First-principles data

With r²SCAN, we obtain for Nb<sub>5</sub>Mo in No. 123 a lattice constant a of 3.262 Å, a lattice constant c of 9.881 Å, a density of 8.852 g/cm³ and a mean distance to the nearest neighbour of 2.814 Å.

Calculations on RbLiGeF<sub>6</sub> in No. 149 ((11-20)-plane biaxial strain: +3%, cell clamped out of plane) with rSCAN yield a calculated smallest direct gap of 7.020 eV.